Formula, Space group, Functional, Result
Ag₄Al₆Sr, "P6̄m2, No. 187", DFT-r2SCAN, mean atoms-in-molecules (AIM) basin volume for Sr 19.2 Å³; mean atoms-in-molecules (AIM) basin volume for Ag 27.4 Å³; mean atoms-in-molecules (AIM) basin volume for Al 13.0 Å³
Y6CuAl2, P42/mnm, DFT-r2SCAN, mean atoms-in-molecules (AIM) basin volume for Y 21.7 Å³; mean atoms-in-molecules (AIM) basin volume for Cu 27.0 Å³; mean atoms-in-molecules (AIM) basin volume for Al 39.8 Å³
Co2Ni4Cu, R-3m, DFT-r2SCAN, mean atoms-in-molecules (AIM) basin volume for Co 10.4 Å³; mean atoms-in-molecules (AIM) basin volume for Ni 10.8 Å³; mean atoms-in-molecules (AIM) basin volume for Cu 10.9 Å³
PtZn₃Zr, "P2₁/m, No. 11", DFT-r2SCAN, mean atoms-in-molecules (AIM) basin volume for Zr 14.9 Å³; mean atoms-in-molecules (AIM) basin volume for Pt 20.8 Å³; mean atoms-in-molecules (AIM) basin volume for Zn 14.3 Å³
LaMg6In2, P4/mmm, DFT-r2SCAN, mean atoms-in-molecules (AIM) basin volume for La 27.2 Å³; mean atoms-in-molecules (AIM) basin volume for Mg 17.8 Å³; mean atoms-in-molecules (AIM) basin volume for In 45.4 Å³
vanadium monoantimonide, "Pnma, No. 62", DFT-r2SCAN, mean atoms-in-molecules (AIM) basin volume for V 12.7 Å³; mean atoms-in-molecules (AIM) basin volume for Sb 28.6 Å³
AgV4Te8, F-43m, r2SCAN+rVV10, mean atoms-in-molecules (AIM) basin volume for Ag 23.3 Å³; mean atoms-in-molecules (AIM) basin volume for V 11.8 Å³; mean atoms-in-molecules (AIM) basin volume for Te 33.5 Å³
Ag₇Ca₃Ge₄, "Imm2, No. 44", DFT-r2SCAN, mean atoms-in-molecules (AIM) basin volume for Ca 14.2 Å³; mean atoms-in-molecules (AIM) basin volume for Ag 21.4 Å³; mean atoms-in-molecules (AIM) basin volume for Ge 22.7 Å³
Ge₂InLa₄, "I4̄2d, No. 122", DFT-r2SCAN, mean atoms-in-molecules (AIM) basin volume for La 25.9 Å³; mean atoms-in-molecules (AIM) basin volume for In 40.1 Å³; mean atoms-in-molecules (AIM) basin volume for Ge 36.1 Å³
CaCoIr, "Imma, No. 74", DFT-r2SCAN, mean atoms-in-molecules (AIM) basin volume for Ca 12.3 Å³; mean atoms-in-molecules (AIM) basin volume for Co 15.0 Å³; mean atoms-in-molecules (AIM) basin volume for Ir 23.4 Å³
AlNiPt₄, "Cmmm, No. 65", DFT-r2SCAN, mean atoms-in-molecules (AIM) basin volume for Ni 10.1 Å³; mean atoms-in-molecules (AIM) basin volume for Pt 17.6 Å³; mean atoms-in-molecules (AIM) basin volume for Al 4.5 Å³
Ag10Si3S11, P-1, DFT-r2SCAN, mean atoms-in-molecules (AIM) basin volume for Ag 20.1 Å³; mean atoms-in-molecules (AIM) basin volume for Si 5.8 Å³; mean atoms-in-molecules (AIM) basin volume for S 24.9 Å³
FeGaTa₄, "P4/mcc, No. 124", DFT-r2SCAN, mean atoms-in-molecules (AIM) basin volume for Ta 16.7 Å³; mean atoms-in-molecules (AIM) basin volume for Fe 14.5 Å³; mean atoms-in-molecules (AIM) basin volume for Ga 16.8 Å³
Ge₃SiTi₂, "C222₁, No. 20", DFT-r2SCAN, mean atoms-in-molecules (AIM) basin volume for Ti 10.4 Å³; mean atoms-in-molecules (AIM) basin volume for Ge 17.9 Å³; mean atoms-in-molecules (AIM) basin volume for Si 17.5 Å³
FeNb₂V, "P4/mmm, No. 123", DFT-r2SCAN, mean atoms-in-molecules (AIM) basin volume for Nb 16.4 Å³; mean atoms-in-molecules (AIM) basin volume for V 12.8 Å³; mean atoms-in-molecules (AIM) basin volume for Fe 14.9 Å³
AlAu₂Sr, "Pnma, No. 62", DFT-r2SCAN, mean atoms-in-molecules (AIM) basin volume for Sr 19.0 Å³; mean atoms-in-molecules (AIM) basin volume for Au 32.3 Å³; mean atoms-in-molecules (AIM) basin volume for Al 8.5 Å³
Lu(ClO₄)₃·3H₂O, "P1̄, No. 2", r2SCAN+rVV10, mean atoms-in-molecules (AIM) basin volume for Lu 11.4 Å³; mean atoms-in-molecules (AIM) basin volume for H 1.7 Å³; mean atoms-in-molecules (AIM) basin volume for Cl 5.3 Å³; mean atoms-in-molecules (AIM) basin volume for O 15.6 Å³
C₁₄H₁₀O₄Sn, "P1̄, No. 2", r2SCAN+rVV10, mean atoms-in-molecules (AIM) basin volume for Sn 26.7 Å³; mean atoms-in-molecules (AIM) basin volume for H 6.4 Å³; mean atoms-in-molecules (AIM) basin volume for C 10.3 Å³; mean atoms-in-molecules (AIM) basin volume for O 15.6 Å³
Ba6Pt2Cu, C2/m, r2SCAN+rVV10, mean atoms-in-molecules (AIM) basin volume for Ba 45.9 Å³; mean atoms-in-molecules (AIM) basin volume for Pt 43.9 Å³; mean atoms-in-molecules (AIM) basin volume for Cu 41.0 Å³
CeHo₂K₂S₆, "C2/m, No. 12", r2SCAN+rVV10, mean atoms-in-molecules (AIM) basin volume for K 21.8 Å³; mean atoms-in-molecules (AIM) basin volume for Ce 18.3 Å³; mean atoms-in-molecules (AIM) basin volume for Ho 15.3 Å³; mean atoms-in-molecules (AIM) basin volume for S 34.0 Å³
Au₅Ba₂Ga₃, "P4̄m2, No. 115", DFT-r2SCAN, mean atoms-in-molecules (AIM) basin volume for Ba 25.4 Å³; mean atoms-in-molecules (AIM) basin volume for Au 24.9 Å³; mean atoms-in-molecules (AIM) basin volume for Ga 19.2 Å³
NaTb(SO4)2·H2O, P3121, DFT-r2SCAN, mean atoms-in-molecules (AIM) basin volume for Na 8.6 Å³; mean atoms-in-molecules (AIM) basin volume for Tb 13.1 Å³; mean atoms-in-molecules (AIM) basin volume for H 2.2 Å³; mean atoms-in-molecules (AIM) basin volume for S 3.4 Å³; mean atoms-in-molecules (AIM) basin volume for O 15.2 Å³
B₄HfSc, "P6/mmm, No. 191", DFT-r2SCAN, mean atoms-in-molecules (AIM) basin volume for Sc 9.4 Å³; mean atoms-in-molecules (AIM) basin volume for Hf 11.4 Å³; mean atoms-in-molecules (AIM) basin volume for B 9.7 Å³
Rb4BiPa3O12, Im-3m, DFT-r2SCAN, mean atoms-in-molecules (AIM) basin volume for Rb 22.2 Å³; mean atoms-in-molecules (AIM) basin volume for Bi 13.1 Å³; mean atoms-in-molecules (AIM) basin volume for Pa 15.5 Å³; mean atoms-in-molecules (AIM) basin volume for O 14.9 Å³